Calculations on a (11-20)-oriented surface of Li4SrAs2 [R-3m, rhombohedral] (4.4 Å slab) with PBEsol yield an electron affinity of 2.35 eV.
With r2SCAN, we obtain for YFeCrSi2 [I-4m2, tetragonal] a density of states within about 0.2 eV of the Fermi level of 0.468 states/eV per atom, a spin polarisation near the Fermi level of -19.28 % and a largest spin moment on one atom of 2.385 μB.
With PBEsol, we obtain for K2RbAuBr2 [Imm2, orthorhombic] a bulk modulus of 14 GPa.
With optB88-vdW, we obtain for MnAuSe4 [P2/m, monoclinic] a density of states within about 0.4 eV of the Fermi level of 0.402 states/eV per atom, a spin polarisation near the Fermi level of -54.22 % and a largest spin moment on one atom of 2.145 μB.
Calculations on substitutional In on the Sb site (In(Sb)) (3-fold site) in kagome potassium vanadium antimonide (1 of 15 replaced) with TM (remark: doubtful: it includes the strain energy of another functional's geometry) yield a substitution energy of 0.64 eV.
Calculations on the (110) surface of Fe8Si [I4/mmm] (10.3 Å film) with rMS-RPBEl yield a density of states within about 0.2 eV of the Fermi level of 0.875 states/eV per atom, a spin polarisation near the Fermi level of -35.91 % and a largest spin moment on one atom of 2.749 μB.
Calculations on substitutional Ir on the Pt site (Ir(Pt)) in YbPt3 [Pm-3m, cubic] (1 of 24 replaced) with MS1 (remark: 4f moments left out) yield a density of states within about 0.4 eV of the Fermi level of 0.737 states/eV per atom, a net spin moment of the cell of 0.003 μB and a largest spin moment on one atom of 0.000 μB.
Calculations on substitutional H on the O site (H(O)) (site 4 of 4) in Ba2ZnSi2O7 [C2/c, monoclinic] (1 of 14 replaced) with r2SCAN+D3(BJ) yield a net spin moment of the cell of 1 μB and a largest spin moment on one atom of 0.103 μB.
Calculations on substitutional Pb on the Al site (Pb(Al)) in MnIr3Al2 [P4/mmm, tetragonal] (1 of 8 replaced) with r2SCAN yield a density of states within about 0.4 eV of the Fermi level of 0.263 states/eV per atom, a net spin moment of the cell of 0.085 μB and a largest spin moment on one atom of 4.062 μB.
Calculations on the (010) surface of FeCoSi [Pnma] (5.6 Å film) with vdW-DF2 (remark: doubtful: it includes the strain energy of another functional's geometry) yield a surface energy of 1.35 J/m2.
With HSE06, we obtain for a (110)-oriented surface of Y2RhPd [Fm-3m, cubic] (4.8 Å slab) (remark: doubtful) a density of states within about 0.2 eV of the Fermi level of 0.472 states/eV per atom.
With HSE06, we obtain for CaMg5ZnCu [Imm2, orthorhombic] a density of states within about 0.4 eV of the Fermi level of 0.406 states/eV per atom.
With HISS, we obtain for a (11-20)-oriented surface of Pd2CuIn [P3m1, trigonal] (7.3 Å slab) a density of states within about 0.2 eV of the Fermi level of 0.333 states/eV per atom.
Calculations on Cu2SiS3 [Imm2, orthorhombic] with HSE12 yield a volume of 17.8 Å³/atom.
Calculations on a (10-11)-oriented surface of hexagonal zirconium(II) oxide (10.4 Å slab) with PBEsol yield a density of states within about 0.2 eV of the Fermi level of 0.270 states/eV per atom.
With HSE06, we obtain for a (101) film of Ta3WRu2 (about 9 Å thick ({310} on the underlying cubic axes), with Co for the outermost Ru) (remark: doubtful) a work function of 4.53 eV.
Calculations on CoPt3Ni3 [R3m, rhombohedral] with PET-OMat-S (machine-learned potential) (remark: without LO-TO splitting) yield a highest zone-center phonon of 271 cm-1.
With SG4, we obtain for a (10-11)-oriented surface of Sn4SbP2 [R-3m, rhombohedral] (10.5 Å slab) (remark: doubtful: it includes the strain energy of another functional's geometry) a surface energy of 0.54 J/m2.
With HSE12s, we obtain for a thin (001)-oriented layer of CoNi2Al2 (≈7-Å-thick layer with the outermost Ni substituted by Ag, indices in the ordered crystal's lattice basis) a calculated band gap of 0.00 eV.
Calculations on Y3RuO6 [R-3, rhombohedral] with vdW-DF-cx yield a largest spin moment on one atom of 1.411 μB.
Measurements on Hf2S (P63/mmc) find a density of 11 g/cm³ (x-ray). With r2SCAN, we obtain for dihafnium sulfide (Hf2S) [P-3m1, trigonal] a lattice constant a of 3.428 Å, a lattice constant c of 5.689 Å, a density of 11.16 g/cm³, a mean distance to the nearest neighbour of 2.591 Å and a shortest distance between two atoms of 2.591 Å.
Calculations on Mn6BSiGe [P-6, hexagonal] with r2SCAN yield a magnetic moment of 2.03 μB/atom.
Calculations on a 2D sheet of TeAsCl [P3m1, trigonal] (thickness of 2 layers) with PET-MAD-S 1.6+D3(BJ) (machine-learned potential) yield a cleavage energy of 0.51 J/m2.
When AlN (phase not stated) is measured, the band gap is 6.0 eV (gate dielectric). With DSH, we obtain for substitutional B on the Al site (B(Al)) in aluminium nitride (AlN) [Fm-3m, cubic] (1 of 16 replaced) a calculated widest gap near the Fermi level of 5.110 eV and a calculated gap between filled and empty levels of 5.110 eV.